Computed values

compound; symmetry; case; method; lowest q = 0 optical phonon frequency ν_opt (minus sign if imaginary) [cm^-1]
Cs2KCo3Se6; C2/m; +2.4% biaxial strain in the (100) plane; MACE-MPA-0 (machine-learned potential); 34.46
Nb3Ta2Mo; #38; -; PET-OMat-S (machine-learned potential); 108.7